Ni3CoCa4O4 (space group Fmmm, No. 69) by PBEsol → average distance from Co to its 2 nearest neighbors 1.767 Å